First-principles data

| crystal | system | functional | remark | result |
|---|---|---|---|---|
| α-cristobalite SiO2(101) with 4.9 single silanols per nm² | Si atom (bonded to 2 F, and to O of the surface) of intact adsorbed SiF2, coverage 0.61 per nm² | r²SCAN+rVV10 | at best metastable, as a reacted form is lower | shortest bond length Si-F 1.64 Å; longest bond length Si-F 1.65 Å; bond length Si-O (to the surface) 2.07 Å; height above the adsorbate-free surface's top heavy atom 1.9 Å |
| amorphous Al2O3 with 7.2 OH per nm² | Si atom (bonded to 2 F, and to O of the surface) of intact adsorbed SiF2, coverage 0.90 per nm² | r²SCAN+rVV10 | one small patch, and a learned potential made the glass; the surface is metastable, as it has a lower form; a bond of the surface opens | shortest bond length Si-F 1.65 Å; longest bond length Si-F 1.68 Å; bond length Si-O (to the surface) 1.85 Å; height above the adsorbate-free surface's top heavy atom 0.3 Å |
| uncovered (110) face of tungsten | Si atom (bonded to 4 F, and to W of the surface) of intact adsorbed SiF4, adsorbed at an areal density of 0.88/nm² | r²SCAN+rVV10 | partly dissociated, with a bond stretched by over 18%; at best metastable, as a reacted form is lower | shortest bond length Si-F 1.58 Å; longest bond length Si-F 1.84 Å; bond length Si-W (to the surface) 2.55 Å; height above the adsorbate-free surface's top heavy atom 2.2 Å |